At the r2SCAN level, LaIrPdSn2 (#129) shows an interband ε2 at 0.5 eV of 59, an interband ε2 at 0.75 eV of 55, an interband ε2 at 1 eV of 41, an interband ε2 at 1.25 eV of 21, an interband ε2 at 1.5 eV of 14 and an interband ε2 at 2 eV of 9.4.
At the r2SCAN level, Co2NiGa8 (Cmmm) shows an interband ε2 at 3 eV of 18 and an interband ε2 at 5 eV of 8.9.
At the r2SCAN level, Sc2IrAl3 (#194) shows an interband ε2 at 0.5 eV of 45, an interband ε2 at 0.75 eV of 43, an interband ε2 at 1 eV of 37, an interband ε2 at 1.25 eV of 27, an interband ε2 at 1.5 eV of 25 and an interband ε2 at 2 eV of 24.
According to r2SCAN, MgZn4Ga2 (P-1) has an interband ε2 at 3 eV of 15 and an interband ε2 at 5 eV of 2.2.
At the r2SCAN+rVV10 level, Mg3GaBi2 (C2/m) shows an interband ε2 at 3 eV of 18 and an interband ε2 at 5 eV of 4.9.
At the r2SCAN level, TaNb6Ir (#65) shows an interband ε2 at 0.5 eV of 99, an interband ε2 at 0.75 eV of 68, an interband ε2 at 1 eV of 59, an interband ε2 at 1.25 eV of 49, an interband ε2 at 1.5 eV of 38 and an interband ε2 at 2 eV of 28.
According to r2SCAN, MnNiRhZn (F-43m) has an interband ε2 at 0.5 eV of 28, an interband ε2 at 0.75 eV of 37, an interband ε2 at 1 eV of 32, an interband ε2 at 1.25 eV of 33, an interband ε2 at 1.5 eV of 29 and an interband ε2 at 2 eV of 18.
According to r2SCAN, Sr2Mg6IrPt (Fm-3m) has an interband ε2 at 3 eV of 10 and an interband ε2 at 5 eV of 3.4.
At the r2SCAN level, AgAu4Zn4 (I4/m) shows an interband ε2 at 0.5 eV of 134, an interband ε2 at 0.75 eV of 58, an interband ε2 at 1 eV of 29, an interband ε2 at 1.25 eV of 16, an interband ε2 at 1.5 eV of 11 and an interband ε2 at 2 eV of 12.
At the r2SCAN level, MgCuAgGa (#216) shows an interband ε2 at 0.5 eV of 31, an interband ε2 at 0.75 eV of 9.5, an interband ε2 at 1 eV of 2.7, an interband ε2 at 1.25 eV of 1.4, an interband ε2 at 1.5 eV of 2.5 and an interband ε2 at 2 eV of 24.
According to r2SCAN+rVV10, Zr3Se2 (#139) has an interband ε2 at 3 eV of 9.1 and an interband ε2 at 5 eV of 12.
According to r2SCAN, Li23Sr6 (#225) has an interband ε2 at 0.5 eV of 46, an interband ε2 at 0.75 eV of 15, an interband ε2 at 1 eV of 6.3, an interband ε2 at 1.25 eV of 3.4, an interband ε2 at 1.5 eV of 2.5 and an interband ε2 at 2 eV of 1.5.
At the r2SCAN level, Zr3In7 (#12) shows an interband ε2 at 0.5 eV of 41, an interband ε2 at 0.75 eV of 42, an interband ε2 at 1 eV of 35, an interband ε2 at 1.25 eV of 30, an interband ε2 at 1.5 eV of 28 and an interband ε2 at 2 eV of 25.
According to r2SCAN, MnIrPtGa (I-4m2) has an interband ε2 at 3 eV of 17 and an interband ε2 at 5 eV of 8.2.
At the r2SCAN level, MgAgAuIn (#216) shows an interband ε2 at 3 eV of 7.9 and an interband ε2 at 5 eV of 2.2.
At the r2SCAN+rVV10 level, La4GeSe3 (#139) shows an interband ε2 at 0.5 eV of 10, an interband ε2 at 0.75 eV of 5.9, an interband ε2 at 1 eV of 3.1, an interband ε2 at 1.25 eV of 4.3, an interband ε2 at 1.5 eV of 5.8 and an interband ε2 at 2 eV of 6.0.